According to r²SCAN+rVV10, tolbachite (CuCl2) (C2/m, No. 12) has an electric field gradient Vzz at the Cu site of -12.14 10²¹ V/m², a ηQ(Cu) of 0.03, a quadrupole resonance frequency ν_NQR of ⁶³Cu of 32.29 MHz and a CQ(⁶³Cu) of 64.57 MHz.
At the r²SCAN+rVV10 level, klockmannite CuSe shows an electric field gradient Vzz at the Cu site of 4.58 10²¹ V/m², a ηQ(Cu) of 0.00, a quadrupole resonance frequency ν_NQR of ⁶³Cu of 12.19 MHz and a CQ(⁶³Cu) of 24.38 MHz.